Simulation summary

Formula, Space group, Theory, Remark, Result
film of cubic CoSi2 (111) on rhombohedral Bi2Te3 (0001), -, r²SCAN+rVV10, -, closest atomic contact across the interface 2.67 Å; interfacial dipole shift 0.732 eV
film of tetragonal SnO2 (100) on tetragonal BaS3 (001), -, r²SCAN+rVV10, -, W_sep 1.01 J/m^2; closest atomic contact across the interface 2.59 Å; interfacial dipole shift 0.947 eV
film of D03 Fe3Al (100) on cubic TiN (100), -, r²SCAN+rVV10, -, W_sep 4.17 J/m^2; closest atomic contact across the interface 1.90 Å; work function of the film minus that of the substrate 1.10 eV
film of cubic K2O (111) on cubic CeO2 (111), -, r²SCAN+rVV10, -, W_sep 0.453 J/m^2; closest atomic contact across the interface 2.77 Å; interfacial dipole shift -2.42 eV
hexagonal CaAgAs (10-10)/rhombohedral Al2O3 (0001) interface, -, r²SCAN+rVV10 with HSE06 band edges, -, band offset VBM(film) − VBM(substrate) 5.22 eV
"Fm-3m Co2MnGa(100) on F-43m GaAs(100), fit 2", -, r²SCAN+rVV10, -, closest atomic contact across the interface 2.33 Å; interfacial dipole shift -1.25 eV
film of cubic Ge (100) on orthorhombic LaOS (201), -, r²SCAN+rVV10, -, W_sep 1.24 J/m^2; closest atomic contact across the interface 1.89 Å; interfacial dipole shift 1.16 eV
"P4/mmm MnPd(110) on Fm-3m Cu(110), fit 2", -, r²SCAN+rVV10, -, W_sep 3.00 J/m^2; closest atomic contact across the interface 2.38 Å; work function of the film minus that of the substrate -0.386 eV
film of cubic TmMg (100) on orthorhombic TiSi (110), -, r²SCAN+rVV10, -, W_sep 2.79 J/m^2; closest atomic contact across the interface 2.71 Å; work function of the film minus that of the substrate -0.952 eV
Cr (100)/ML α-In2Se3 (octahedral In down), -, r²SCAN+rVV10, the sheet didn't stay whole, work of separation without relaxation 6.13 J/m^2; equilibrium interlayer distance deq 1.51 Å; WF of the contact 4.17 eV; E_vac(with sheet) − E_vac(without sheet) 0.259 eV
film of rhombohedral RbErS2 (10-14) on cubic BaSnO3 (110), -, r²SCAN+rVV10, -, W_sep 0.846 J/m^2; closest atomic contact across the interface 2.21 Å; interfacial dipole shift -0.114 eV
film of fcc Th (100) on hexagonal Na3As (0001), -, r²SCAN+rVV10, -, closest atomic contact across the interface 3.10 Å; interfacial dipole shift 1.72 eV
"film of tetragonal Zn3P2 (100) on orthorhombic BaTiO3 (010), lattice match 2", -, r²SCAN+rVV10, -, W_sep 1.12 J/m^2; closest atomic contact across the interface 1.96 Å; interfacial dipole shift 1.40 eV
I-42m Cu2HgGeS4(103) on I-42d CuGaSe2(103), -, r²SCAN+rVV10, -, W_sep 1.29 J/m^2; closest atomic contact across the interface 2.28 Å; interfacial dipole shift -0.389 eV
film of rhombohedral RbTmO2 (10-14) on cubic Si (111), -, r²SCAN+rVV10, -, closest atomic contact across the interface 1.73 Å
HfFe2Si2, Pbcm, r2SCAN meta-GGA, -, smallest commensurate supercell area on MgO(001) with strain ≤ 2% 221 Å²; epitaxial strain on MgO(001) (best simple match) 15.8 %